{"compound": "Cs2PuO3", "space_group": "Cmc21, No. 36", "method": "r²SCAN", "formation energy [eV/atom]": -2.44}
{"compound": "Ag8In2Sn", "space_group": "C2/m", "method": "r²SCAN", "states at the Fermi level per eV per atom of its element (Ag 4d)": 0.045, "states at the Fermi level per eV per atom of its element (In 5s)": 0.092, "states at the Fermi level per eV per atom of its element (In 5p)": 0.45, "states at the Fermi level per eV per atom of its element (Sn 5s)": 0.077, "states at the Fermi level per eV per atom of its element (Sn 5p)": 0.57}
{"compound": "Na2AsTe2", "space_group": "P212121", "method": "r2SCAN+rVV10", "hole mass (along b) [m_e]": 1.6, "hole mass (along c) [m_e]": 3.1, "hole mass (along a) [m_e]": 3.1}
{"compound": "ErNi4Cd", "space_group": "F-43m, No. 216", "method": "r²SCAN", "nearest neighbours (Ni–Ni) [Å]": 2.43, "nearest neighbours (Er–Ni) [Å]": 2.87, "nearest neighbours (Ni–Cd) [Å]": 2.87}